formula & system & theory & remark & W–H bond length [Å] & smallest bond length d(W–W) [Å] & longest W–W bond [Å] & distance from surface W to the bonded C atom of the adsorbate [Å] \\
\hline
bare W(110) slab & surface W atom (bonded to H and 10 W, and to C of the adsorbate; level with the adsorbate-free surface's top heavy atom) beside intact adsorbed (benzene)(1,3-cyclohexadiene)ruthenium, surface coverage 0.88 nm⁻² & r2SCAN+rVV10 & partly dissociated, with a bond stretched by over 18% & 2.05 & 2.66 & 3.18 & 2.28 \\